DFT results

PBEsol on HSE06 geometries predicts that As replacing Si neighboring C replacing Si in alpha-quartz SiO2 (space group P3221) (charge 0, spin 1/2, about C1 symmetry, nucleus: O with 1 C at 1.39 Å and 1 Si at 1.66 Å, 3.94 Å from the atom with the most spin) (remark: this charge is never the stable one) has an a_iso(¹⁷O) of -3.33 MHz, a ¹⁷O dipolar hyperfine coupling T (A∥ = a_iso + 2T) of -7.65 MHz, an oxygen-17 quadrupole coupling constant (QCC) of -9.32 MHz and a net unpaired spin inside the atomic Voronoi polyhedron of 0.043 electrons. DD-PBE0 on HSE06 geometries gives F replacing O neighboring H in an interstitial position in monoclinic HfO2 (space group P21/c) (charge -1, spin 1/2, on the O site with 3 Hf at a mean 2.08 Å, about C1 symmetry, nucleus: O with 4 Hf at 2.12 to 2.28 Å, 2.12 Å from the atom with the most spin) (remark: this charge is never the stable one) an a_iso(¹⁷O) of -4.90 MHz, a ¹⁷O dipolar hyperfine coupling T (A∥ = a_iso + 2T) of -5.76 MHz, an oxygen-17 quadrupole coupling constant (QCC) of 0.49 MHz and a net unpaired spin inside the atomic Voronoi polyhedron of 0.082 electrons.